First-principles data

| Formula | Case | Functional | Remark | Result |
|---|---|---|---|---|
| the Si vacancy on Ni/Si-terminated fluorite NiSi2(110) | ideal cut | PBEsol + transition-state theory with r²SCAN vibrations | the same calculation in r2SCAN missed its lab check on pure metals' adatoms; which defect holds an off-stoichiometry is unsure; this ideal face wouldn't be stable in equilibrium | log10(δD_s / cm³ s⁻¹) at 100 °C along [$\bar{1}$10], stoichiometric crystal -38.3; log10(δD_s / cm³ s⁻¹) at 300 °C along [$\bar{1}$10], stoichiometric crystal -28.0; log10(δD_s / cm³ s⁻¹) at 400 °C along [$\bar{1}$10], stoichiometric crystal -25.1 |
| adatom of iridium on the (011)-oriented surface of MnP-type IrSi terminated by silicon atoms | most stable bulk-truncated termination | PBEsol + transition-state theory with r²SCAN vibrations | the same calculation in r2SCAN missed its lab check on pure metals' adatoms; the perfect crystal would probably distort at 0 K; a lower path may exist; the crystal distorts easily, so it may depend on the cell; may not be converged with the cell's size | log10(δD_s / cm³ s⁻¹) at 100 °C along [100], stoichiometric crystal -49.1; log10(δD_s / cm³ s⁻¹) at 300 °C along [100], stoichiometric crystal -35.1; log10(δD_s / cm³ s⁻¹) at 400 °C along [100], stoichiometric crystal -31.2 |
| vacant Ca site on the Ca/Si-terminated (001) facet of CaSi (structure type CrB) | bulk-truncated surface | RPBE + transition-state theory with r²SCAN vibrations | the same calculation in r2SCAN missed its lab check on pure metals' adatoms; its lowest form is Si vacancy plus Si on Ca's site; may not be converged with the cell's size; this ideal face wouldn't be stable in equilibrium | log10(δD_s / cm³ s⁻¹) at 100 °C along [100], stoichiometric crystal -41.3; log10(δD_s / cm³ s⁻¹) at 300 °C along [100], stoichiometric crystal -30.1; log10(δD_s / cm³ s⁻¹) at 400 °C along [100], stoichiometric crystal -27.0 |